Simulation summary

Crystal	System	Theory	Remark	Result
non-crystalline InGaZnO₄ formed by cooling at 3 kelvin per picosecond	Zn atom (bonded to 4 O at 1.85 to 2.08 Å), melt-quench model no. 7, without defects	LAK on r2SCAN geometries	such values missed their lab check; a learned potential made the glass	quadrupole coupling C_Q of ⁶⁷Zn -30.8 MHz
amorphous indium gallium zinc oxide with an atomic ratio of In:Ga:Zn = 1:1:4	Zn atom (with a share of the trapped electrons; neighbours O at 2.03, 2.03 and 2.04 Å; nearest metal Zn at 2.67 Å; 1.66 Å from the defect) at an O vacancy holding one H (charge -1; as H on metal; the missing O was bonded to 1 Ga and 2 Zn; nearest metals Zn at 1.6 Å, Zn at 1.7 Å, Zn at 2.1 Å, Zn at 2.2 Å and Zn at 3.3 Å)	HSE06 on r2SCAN geometries	such values missed their lab check; a learned potential made the glass; it may ionize in a larger cell; metals trap two of the electrons, and in HSE06 such forms are almost never as stable as charge +1; includes a lasting rearrangement of the glass	quadrupole coupling C_Q of ⁶⁷Zn 19.2 MHz; field-gradient asymmetry η 0.14